Calculations on a free-standing (001) slab of polar orthorhombic (Pca21) ZrO2 with 6 cation layers (bulk polarization along c, both surfaces with 1 H2O adsorbed apiece per 27 Å² cell, surface polarity assigned as cleaved) with r2SCAN+rVV10 (remark: this method missed its lab check; the film left that phase as it relaxed, and what it became depends on the search; rough, as the bare film leaves this phase) yield an average adsorption energy E_ads per H2O molecule, referenced to the clean slab (negative if favourable) of -2.047 eV.
Calculations on a free-standing (011) slab of polar orthorhombic (Pca21) HfO2 with 8 cation layers (polar c axis, 1 O replaced by N on the positive surface and 1 by F on the negative surface per 37 Å² cell) with one-shot HSE06 on r2SCAN+rVV10 orbitals and geometries (remark: not checked against measurements; rough, as the bare film leaves this phase) yield an energy change from the bare film (per pair of charges put on the faces, taking up HF and NH3 and giving off H2O, negative if favorable) of 1.769 eV.
Calculations on a free-standing (011) slab of polar orthorhombic (Pca21) Hf0.5Zr0.5O2 with 8 cation layers (2 H2O adsorbed per side and 1 H⁺ moved to the negative side from the positive side for every 37 Å², alternately stacked Hf and Zr planes, polar direction parallel to c) with r2SCAN+rVV10 (remark: not checked against measurements; rough, as the bare film leaves this phase) yield a change in total energy per cell when the adsorbate-free film takes up H2O (negative if stabilizing) of -5.913 eV.